- SbNO₂F₆ [Cmmm, #65]: PET-OMat-S+D3(BJ) (machine-learned potential) V/N 14 Å³/atom
- Ba₂Pd₃SiZn₄ [C222, #21]: DFT-r2SCAN heat of formation -0.4 eV per atom